Within vdW-DF-cx, Y<sub>2</sub>BC<sub>3</sub> [Imm2] (remark: doubtful: it includes the strain energy of another functional's geometry) is found to have a formation energy referenced to the P6/mmm phases of YB<sub>2</sub> and YC<sub>2</sub> of 175.4 meV per atom. YBC [P-6m2] was studied in HSE06 (remark: doubtful: the cell and its end members may not have kept one structure), where its formation energy referenced to the P6/mmm phases of YB<sub>2</sub> and YC<sub>2</sub> equals -109.8 meV per atom.